Calculated properties

Q: What does PBE+D4 give for cubic Mg$_4$Ag$_3$Au in Im$\bar{3}$m?
A: The calculated band gap is 0.00 eV.

Task: estimate the r2SCAN result for tetragonal ordered W$_{0.5}$Mo$_{0.5}$O$_3$ in P4mm.
Answer: lattice constant a 5.296 Å and lattice constant c 4.014 Å

Q: What does r2SCAN give for a (0001)-oriented rhombohedral BaPb$_3$ surface in R$\bar{3}$m (5.7 Å thick film)?
A: The work function is 2.57 eV.

Task: estimate the r2SCAN result for Cu substituting for Ni (9-fold site) in YNiAl in P31m (1 in 9).
Answer: density of states within about 0.4 eV of the Fermi level 0.677 states/eV per atom

Q: What does PBEsol give for a neutral vacancy on the O sublattice (3-fold site) in tetragonal HfZr$_2$TiO$_8$ in I$\bar{4}$ (24 atoms per supercell, pure elements as reference)?
A: The defect formation energy is 5.92 eV.

Q: What does r²SCAN+SOC give for P replacing S in wurtzite ZnS (1 of 18 replaced) (remark: doubtful: it includes the strain energy of another functional's geometry)?
A: The substitution energy is 2.75 eV.

Q: What does PBEsol give for the (100) face of zhangpeishanite (BaFCl) (10.9 Å thick film)?
A: The surface energy is 0.47 J/m².

Task: estimate the PBE+D3(BJ) result for a two-dimensional (2D) nanosheet of monoclinic ordered Sb$_2$Se$_{0.5}$Te$_{2.5}$ in P2/m (2 monolayers).
Answer: cleavage energy 0.45 J/m²

Task: estimate the r2SCAN result for a (001)-oriented monoclinic ordered Zr$_{0.5}$Ti$_{0.5}$O$_2$ surface in P2$_1$ (10.3 Å thick film).
Answer: surface energy 2.50 J/m²

Task: estimate the PBE result for a (100)-oriented monoclinic NbReSi$_4$ surface in C2/m (15.8 Å thick film).
Answer: density of states within about 0.2 eV of the Fermi level 0.389 states/eV per atom

Q: What does r2SCAN give for O substituting for N (next to 1 Al and 3 Ga) in Ga2AlN2As in P3m1 (25% O)?
A: The density of states within about 0.4 eV of the Fermi level is 0.138 states/eV per atom.

Task: estimate the PBEsol result for Sn replacing Ti (site 1 of 2) in rhombohedral ordered Zr$_{0.4}$Ti$_{0.6}$N in R$\bar{3}$m (1 of 12 replaced).
Answer: substitution energy 6.50 eV

Q: What does LDA give for Ga substituting for Si (site 4 of 4) in HfSi2N4 in Pm (25% Ga) (remark: doubtful)?
A: The net spin moment of the cell is 0.434 μB and the largest spin moment on one atom is 0.214 μB.

Task: estimate the PBE result for a (11$\bar{2}$0)-oriented trigonal AgSbSeTe surface in P3m1 (8.5 Å thick film).
Answer: mean distance to the nearest neighbour 2.710 Å, distance between the film's outermost nuclei 7.138 Å and shortest distance between two atoms 2.610 Å

Task: estimate the RPBE result for a thin (0001)-oriented layer of Ru$_2$Ir (thickness ≈ 13 Å, indexed as {111} in the underlying cubic cell, Fe substituted for the outermost Ru).
Answer: net moment 0.95 μB per atom

Task: estimate the PBE result for monoclinic Sc$_5$InN$_6$ in C2/m.
Answer: static permittivity 49.3

Q: What does AM05 give for a (100)-oriented monoclinic Ti$_2$CSi surface in P2$_1$/m (4.7 Å thick film)?
A: The density of states within about 0.2 eV of the Fermi level is 0.527 states/eV per atom.

Task: estimate the PBE+D3 result for Sn replacing Al in trigonal In$_3$Al$_3$SbP$_2$As$_3$ in P31m (1 of 9 replaced).
Answer: calculated widest gap near the Fermi level 0.595 eV and calculated gap between filled and empty levels 0.000 eV

Q: What does PBE give for a (110)-oriented NaCl-type NaH surface (3.4 Å thick film)?
A: The electron affinity is 1.43 eV.

Task: estimate the PET-MAD-S 1.6+D3(BJ) (machine-learned potential) result for a (10$\bar{1}$0)-oriented wurtzite GaN surface (11.2 Å thick film).
Answer: surface energy 2.09 J/m²

Q: What does PBE give for a thin (001)-oriented layer of ScN (about 11 Å thick, with yttrium in place of the outermost scandium)?
A: The mean distance to the nearest neighbour is 2.252 Å, the height between the outermost atoms is 9.247 Å and the distance from a replaced site to the nearest atom of the rest of the film is 2.258 Å.

Task: estimate the PBE result for a neutral vacancy on the N sublattice (site 3 of 3) in trigonal AlB$_5$N$_6$ in P31m (36-atom supercell).
Answer: mean outward shift of the defect site's first shell of neighbours 0.149 Å and largest shift of a host atom 0.508 Å

Task: estimate the PBEsol result for neutral O in an interstitial position in rhombohedral Zr$_3$PtS$_8$ in R$\bar{3}$m (24 atoms per supercell, pure elements as reference) (remark: doubtful: it includes the strain energy of another functional's geometry).
Answer: defect formation energy 2.27 eV

Q: What does r2SCAN give for hcp Ru in P63/mmc?
A: The density of states within about 0.2 eV of the Fermi level is 0.779 states/eV per atom and the mean Fermi velocity is 6.713 10⁵ m/s.

Task: estimate the PBEsol result for a two-dimensional (2D) nanosheet of Sn$_2$PtS$_4$Se$_2$.
Answer: electron affinity 4.86 eV

Q: What does PBEsol give for trigonal ordered CdS$_{0.5}$Se$_{0.5}$ in P3m1?
A: The lattice constant a is 4.216 Å, the lattice constant c is 6.883 Å, the density is 5.265 g/cm³, the mean distance to the nearest neighbour is 2.555 Å and the shortest distance between two atoms is 2.527 Å.

Q: What does PBEsol give for the (010) surface of gamma-Y2Si2O7 in P21/c (10.8 Å film)?
A: The surface energy is 1.08 J/m².

Task: estimate the MACE-MPA-0 (machine-learned potential) result for a neutral Al vacancy (site 2 of 4) in Ti3Al5 in Pmmm (32-atom cell, Al-rich).
Answer: defect formation energy 1.74 eV

Task: estimate the PBEsol result for a sheet of TaNbS2Se2 in Cm (2 layers).
Answer: density of states within about 0.2 eV of the Fermi level 0.695 states/eV per atom

Task: estimate the r2SCAN result for a two-dimensional (2D) nanosheet of rhombohedral GeCrTe$_3$ in R$\bar{3}$ (2 monolayers).
Answer: mean electron mass 0.51 electron masses

Q: What does PBE give for trigonal InGaAlP$_3$ in P3m1 (remark: doubtful)?
A: The mean electronic relative permittivity is 10.02.

Q: What does PBE give for monoclinic Ba$_2$SrCa$_{15}$ in C2/m?
A: The energy of formation is 0.02 eV per atom.